formula & space group & case & functional & result \\
\hline
Nb₁₁O₅₂Tc₇ & P1, no. 1 & - & DFT-r2SCAN & calculated band gap 2.12 eV \\
YScTe3 & P2/m & - & r2SCAN+rVV10 & net magnetic moment 0.00 μB/atom \\
B₄MnRe & P6̄m2, no. 187 & - & DFT-r2SCAN & density 9.30 g/cm³; energy above competing phases 64 meV/atom; cohesive energy 6.26 eV/atom; states at Fermi level 0.22 per eV per atom \\
AlRhSr & Pnma, no. 62 & - & DFT-r2SCAN & volume 22.2 Å³/atom \\
Ti3NbMn6Al2 & P3m1 & (10-12) surface & DFT-r2SCAN & surface energy 2.26 J/m2 \\
AlN₃Sc₂ & Pmn2₁, no. 31 & non-spin-polarized & DFT-r2SCAN & volume 11.1 Å³/atom \\
IrN2O7 & P1 & - & r2SCAN+rVV10 & formation energy -0.41 eV/atom \\
CaO₅Ru₂ & Pbam, no. 55 & - & DFT-r2SCAN & net magnetic moment 0.00 μB/atom \\
B2TeS2 & P1 & - & r2SCAN+rVV10 & volume 18.9 Å³/atom \\
TiTcO4 & I-4m2 & - & r2SCAN+U & shear modulus 62 GPa; Young's modulus 166 GPa \\
GeHf₂NiTe₅ & R3̄m, no. 166 & - & r2SCAN+rVV10 & volume 27.1 Å³/atom \\
NbS₄Ta & Pmma, no. 51 & - & r2SCAN+rVV10 & calculated band gap 0.08 eV \\